First-principles data

formula	system	functional	remark	energy barrier from the initial state to the transition state [eV]	reverse barrier [eV]
a regular Si-O bond near the interface of SiO2 on the polar faces of GaN	1.3 Å into the amorphous SiO2 from interface 1, the Ga face, (0001), of GaN against SiO2, total charge 0, reaction: among the atoms of Si-O + HCl, a step that breaks O-H and forms O-H	HISS	one path at one site in one model; a more direct path may be much lower; not checked against measurements	1.11	1.37